r2SCAN + spin-orbit coupling run on Pt2Ni3 in I4/mmm finished: orbital moments (spins along c, Pt) = 0.059 μB, orbital moments (spins along a, Pt) = 0.077 μB
DFT (r2SCAN) run on Np2BiN2 in I4/mmm finished: magnetic moment = 1.18 μB/atom
DFT (r2SCAN) run on Ir2NiMgB in P4/mmm finished: field gradient Vzz (Ir) = 22.6 ×10²¹ V/m², field gradient's asymmetry (Ir) = 0.94, quadrupole coupling size (Ir) = 445 MHz, highest NQR line (Ir) = 254 MHz
r2SCAN + spin-orbit coupling run on Fe3Mn2Ge in I4_1/amd finished: magnetic anisotropy constant = -0.0048 MJ/m³, magnetic anisotropy energy = -0.0004 meV per magnetic atom